DFT results

[r2SCAN+rVV10] Se-site P in free-standing InSe single layer (remark: not checked against measurements): formation energy when neutral (from black P and solid Se) = 2.01 eV
[ωB97M-V/SMD//B3LYP-D4] first transition state in the aqueous cleavage of the Sb-O bond of Sb(OH)2-OSb(OH)2 (a cluster model of the native oxide of a III-V compound of Sb) by HF2⁻, 3 further explicit waters, etchant at 1 mol/L, associative path; at this point: Sb-F forms and H transfer: Wiberg bond order (WBO) of the antimony–oxygen bond to the leaving group = 0.72, IAO partial charge of the central Sb = 1.61 e, IAO atomic charge on the departing O atom = -0.99 e, Wiberg bond order of the Sb–F bond being formed = 0.04